Simulation summary

single-layer WSe2, one impact of a neutral 25 eV Xe atom, normal incidence, impact line 0.51 Å from a top Se atom and 1.48 Å from a W atom 1.7 Å below the top, slab at 0 K / r2SCAN molecular dynamics (remark: one trajectory, not a mean) / greatest depth of the Xe (below the host's highest atom, negative above it): -1.02 Å / closest approach of the projectile to any Se atom: 2.00 Å / closest approach of the projectile to any W atom: 3.10 Å / greatest recoil energy of any of the slab's Se atoms: 8.71 eV / greatest recoil energy of any of the slab's W atoms: 5.29 eV